Simulation summary

crystal, space group, theory, formation energy [eV/atom]
LuCuO3, "P212121, orthorhombic", r2SCAN+U, -2.26